Simulation summary

single W atom adsorbed on a pseudomorphic Ru bilayer on Cu(111) by r²SCAN+rVV10 (remark: not checked against measurements; the adatom is partly embedded, or the surface buckles under it; probably depends on the cell's size; the slab's magnetism may be an artefact; the added element's arrangement is assumed) -> ΔE_hop, easy direction 0.524 eV
single Ga adatom on the Ru(101̄0) surface by DFT-PBEsol (remark: the same calculation in r2SCAN+rVV10 missed its lab check on barriers) -> ΔE_hop, easy direction 0.358 eV
Cu/Pt(111) (single adatom, 1.5% biaxial tensile strain) by RPBE (remark: not checked against measurements) -> ΔE_hop, easy direction 0.172 eV
Al/Ni(111) (single adatom, 1.5% biaxial tensile strain) by r²SCAN+rVV10 (remark: not checked against measurements) -> ΔE_hop, easy direction 0.090 eV
isolated Re adatom on the bare MgO(100) surface by HSE06//r²SCAN+rVV10 (remark: the same calculation in r2SCAN+rVV10 missed its lab check on barriers; assumes that the spin changes freely along the path) -> ΔE_hop, easy direction 0.324 eV
isolated Zn adatom on the bare GaAs(110) surface by rev-vdW-DF2 (remark: the same calculation in r2SCAN+rVV10 missed its lab check on barriers) -> ΔE_hop, easy direction 0.474 eV, hopping barrier in the direction with the second-lowest diffusion barrier 0.551 eV
individual palladium adatom on the surface of monolayer 1T-PtS₂ by HSE06//r²SCAN+rVV10 (remark: the same calculation in r2SCAN+rVV10 missed its lab check on barriers) -> ΔE_hop, easy direction 0.016 eV
a single Mo adatom on Au(111) under 1.5% of biaxial compression by DFT-PBEsol (remark: not checked against measurements; the adatom is metastable, as it's lower once it enters or rearranges the surface) -> ΔE_hop, easy direction 0.065 eV
individual gallium atom adsorbed on Si(111) whose outermost atoms are each terminated by one fluorine atom by r²SCAN+rVV10 (remark: this method missed its lab check on barriers; may depend on the cell and k-mesh; an idealized termination) -> ΔE_hop, easy direction 0.105 eV
single Al adatom on the Rh(110) surface by RPBE (remark: the same calculation in r2SCAN+rVV10 missed its lab check on barriers) -> ΔE_hop, easy direction 0.250 eV, hopping barrier in the direction with the second-lowest diffusion barrier 1.314 eV, adatom–surface atom exchange barrier, E_ex 0.569 eV
a single Ru adatom on Ta(110) with Ge in a quarter of its top layer by r²SCAN+rVV10 (remark: not checked against measurements; probably depends on the cell's size; the clean slab's structure differs between functionals; the added element's arrangement is assumed) -> ΔE_hop, easy direction 1.206 eV
a single S adatom on Hf(0001) by DFT-PBEsol (remark: the same calculation in r2SCAN+rVV10 missed its lab check on barriers) -> ΔE_hop, easy direction 0.213 eV
single Pb adatom on the Ir(100) surface by RPBE (remark: the same calculation in r2SCAN+rVV10 missed its lab check on barriers) -> ΔE_hop, easy direction 0.457 eV
individual platinum atom adsorbed on the (111) surface of aluminum under an equibiaxial compressive strain of 1.5% by r²SCAN+rVV10 (remark: not checked against measurements) -> ΔE_hop, easy direction 0.101 eV, adatom–surface atom exchange barrier, E_ex 0.572 eV
single In adatom on the Zn(0001) surface by r²SCAN+rVV10 (remark: this method missed its lab check on barriers) -> ΔE_hop, easy direction 0.013 eV
a single F adatom on bare RuAl(110) by r²SCAN+rVV10 (remark: this method missed its lab check on barriers; the slab's magnetism may be an artefact) -> ΔE_hop, easy direction 0.051 eV
individual gallium adatom on the surface of monolayer 1T-PtSe₂ by DFT-PBEsol (remark: the same calculation in r2SCAN+rVV10 missed its lab check on barriers) -> ΔE_hop, easy direction 0.286 eV
a single P adatom on bare TaC(100) by RPBE (remark: the same calculation in r2SCAN+rVV10 missed its lab check on barriers) -> ΔE_hop, easy direction 0.844 eV
a single Na adatom on Ti(0001) by DFT-PBEsol (remark: the same calculation in r2SCAN+rVV10 missed its lab check on barriers; a barrier under about 0.01 eV isn't resolved; the program warned about an electronic state) -> ΔE_hop, easy direction 0.003 eV
single Y adatom on the Mo(110) surface by DFT-PBEsol (remark: the same calculation in r2SCAN+rVV10 missed its lab check on barriers) -> ΔE_hop, easy direction 0.195 eV
single manganese adatom on bare WC(0001) ending in W by rev-vdW-DF2 (remark: the same calculation in r2SCAN+rVV10 missed its lab check on barriers; functionals disagree on its spin) -> ΔE_hop, easy direction 0.204 eV
a single Au adatom on monolayer MoS2 under 3% of biaxial tension by r²SCAN+rVV10 (remark: this method missed its lab check on barriers) -> ΔE_hop, easy direction 0.061 eV
single Al adatom on the Pd(100) surface by r²SCAN+rVV10 (remark: this method missed its lab check on barriers; the slab's magnetism may be an artefact) -> ΔE_hop, easy direction 1.203 eV, adatom–surface atom exchange barrier, E_ex 0.603 eV
individual platinum adatom on the surface of monolayer 1T-SnS₂ by rev-vdW-DF2 (remark: the same calculation in r2SCAN+rVV10 missed its lab check on barriers) -> ΔE_hop, easy direction 1.677 eV